PBEsol on HSE06 geometries run on ordered Hf0.5Zr0.5O2 [#7], Si-for-Hf substitution complexed with an O vacancy defect, polar orthorhombic phase, Hf and Zr in alternate (001) planes, charge -1, spin 1/2, on the O site with 2 Hf and 1 Zr at a mean 2.11 Å, about C1 symmetry, nucleus: O with 1 Si at 1.72 Å and 2 Zr at 2.09 to 2.22 Å, 1.72 Å from the atom with the most spin finished: isotropic ¹⁷O hyperfine coupling a = -3.35 MHz, axial ¹⁷O hyperfine coupling b (A∥ = a + 2b) = -3.82 MHz, quadrupole coupling eQVzz/h of ¹⁷O = -3.18 MHz, net spin on the atom (in its Voronoi cell) = 0.042 electrons
hybrid DFT (HSE06) run on monoclinic HfO2 [P21/c], Ba on Hf's site next to Sn on Hf's site, charge -1, spin 1/2, about C1 symmetry, nucleus: O with 1 O at 2.04 Å and 3 Hf at 2.11 to 2.23 Å, with the most spin finished: isotropic ¹⁷O hyperfine coupling a = -77.7 MHz, axial ¹⁷O hyperfine coupling b (A∥ = a + 2b) = -89.3 MHz, quadrupole coupling eQVzz/h of ¹⁷O = -7.61 MHz, field-gradient asymmetry η = 0.19, net spin on the atom (in its Voronoi cell) = 0.539 electrons, net s spin on the atom (in its PAW sphere) = 0.013 electrons
r2SCAN on HSE06 geometries run on monoclinic ZrO2 [#14], vanadium-for-Zr substitution, charge +2, spin 1/2, about C1 symmetry, nucleus: O with 1 V at 1.85 Å and 3 Zr at 2.32 to 2.89 Å, 2.42 Å from the atom with the most spin (remark: a lower, rearranged state exists; in a test radical the isotropic part was over 25% off the all-electron value) finished: isotropic ¹⁷O hyperfine coupling a = -27.6 MHz, axial ¹⁷O hyperfine coupling b (A∥ = a + 2b) = -20.3 MHz
r2SCAN on HSE06 geometries run on alpha-Al2O3 [#167], La-for-Al substitution complexed with a La-for-Al substitution, charge -1, spin 1/2, about C1 symmetry, nucleus: O with 3 Al at 1.81 to 2.01 Å and 1 La at 2.45 Å, 2.45 Å from the atom with the most spin (remark: in a test radical the isotropic part was over 25% off the all-electron value) finished: isotropic ¹⁷O hyperfine coupling a = -57.0 MHz, axial ¹⁷O hyperfine coupling b (A∥ = a + 2b) = -3.30 MHz
r2SCAN on HSE06 geometries run on MgO [Fm-3m], Ga on Mg's site next to Li on Mg's site, charge +1, spin 1/2, about Cs symmetry, nucleus: O with 5 Mg at 2.06 to 2.10 Å and 1 Li at 2.10 Å, 2.98 Å from the atom with the most spin, mean of 2 alike (remark: HSE06, which gave the structure, may spread the hole too far; in a test radical the isotropic part was over 25% off the all-electron value) finished: isotropic ¹⁷O hyperfine coupling a = -7.40 MHz, axial ¹⁷O hyperfine coupling b (A∥ = a + 2b) = -10.6 MHz
hybrid DFT (HSE06) run on beta-Ga2O3 [#12], Ca-for-Ga substitution complexed with a Cl-for-O substitution, charge +1, spin 1/2, on the O site with 3 Ga at a mean 1.91 Å and the Ga site with 6 O at a mean 2.00 Å, about C1 symmetry, nucleus: O with 3 Ga at 1.86 to 1.96 Å, 2.71 Å from the atom with the most spin finished: isotropic ¹⁷O hyperfine coupling a = -9.94 MHz, axial ¹⁷O hyperfine coupling b (A∥ = a + 2b) = -8.72 MHz, quadrupole coupling eQVzz/h of ¹⁷O = 6.74 MHz, field-gradient asymmetry η = 0.18, net spin on the atom (in its Voronoi cell) = 0.047 electrons, net s spin on the atom (in its PAW sphere) = 0.002 electrons
hybrid DFT (HSE06) run on A-La2O3, Ge-for-La substitution complexed with a Ge-for-La substitution, charge +1, spin 1/2, about C1 symmetry, nucleus: O with 1 Ge at 1.87 Å and 5 La at 2.76 to 3.03 Å, 1.87 Å from the atom with the most spin (remark: this charge is never the stable one) finished: isotropic ¹⁷O hyperfine coupling a = -48.7 MHz, axial ¹⁷O hyperfine coupling b (A∥ = a + 2b) = -22.2 MHz, quadrupole coupling eQVzz/h of ¹⁷O = -4.59 MHz, field-gradient asymmetry η = 0.01, net spin on the atom (in its Voronoi cell) = 0.136 electrons, net s spin on the atom (in its PAW sphere) = 0.006 electrons
r2SCAN on HSE06 geometries run on zircon-type HfSiO4, Si-on-Hf antisite complexed with a Ti-for-Hf substitution, charge +1, spin 1/2, about C1 symmetry, nucleus: O with 1 Si at 1.56 Å and 1 Hf at 2.01 Å, 2.63 Å from the atom with the most spin (remark: in a test radical the isotropic part was over 25% off the all-electron value) finished: isotropic ¹⁷O hyperfine coupling a = -9.47 MHz, axial ¹⁷O hyperfine coupling b (A∥ = a + 2b) = -12.7 MHz